crystal	symmetry	functional	maximum local spin moment [μ_B]
PdRuF6	P312	HSE06	1.539